Computed values

1. isolated neutral Al–Rb diatomic system, lowest electronic state found, classical scattering by the repulsive part of the potential, Al striking Rb at rest, by laboratory energy: scalar-relativistic r2SCAN (remark: not checked against measurements) nuclear stopping cross-section εn at an incident energy of 132 eV 188 eV Å², nuclear stopping cross-section εn at an incident energy of 395 eV 305 eV Å², nuclear stopping cross-section εn at an incident energy of 1316 eV 487 eV Å², nuclear stopping cross-section εn at an incident energy of 3947 eV 671 eV Å²
2. isolated neutral H–In diatomic system, lowest electronic state found, classical scattering by the repulsive part of the potential, H striking In at rest, by laboratory energy: scalar-relativistic r2SCAN (remark: not checked against measurements) nuclear stopping cross-section εn at an incident energy of 101 eV 1.93 eV Å², nuclear stopping cross-section εn at an incident energy of 303 eV 2.77 eV Å², nuclear stopping cross-section εn at an incident energy of 1009 eV 3.41 eV Å², nuclear stopping cross-section εn at an incident energy of 3026 eV 3.27 eV Å²
3. isolated neutral B–Na diatomic system, lowest electronic state found, classical scattering by the repulsive part of the potential, B striking Na at rest, by laboratory energy: scalar-relativistic r2SCAN (remark: not checked against measurements) nuclear stopping cross-section εn at an incident energy of 147 eV 91.3 eV Å², nuclear stopping cross-section εn at an incident energy of 441 eV 138 eV Å², nuclear stopping cross-section εn at an incident energy of 1470 eV 174 eV Å², nuclear stopping cross-section εn at an incident energy of 4411 eV 168 eV Å²
4. isolated neutral Re–Bi diatomic system, lowest electronic state found, classical scattering by the repulsive part of the potential, Re striking Bi at rest, by laboratory energy: scalar-relativistic r2SCAN (remark: not checked against measurements) nuclear stopping cross-section εn at an incident energy of 189 eV 578 eV Å², nuclear stopping cross-section εn at an incident energy of 567 eV 1130 eV Å², nuclear stopping cross-section εn at an incident energy of 1891 eV 2210 eV Å², nuclear stopping cross-section εn at an incident energy of 5673 eV 3850 eV Å²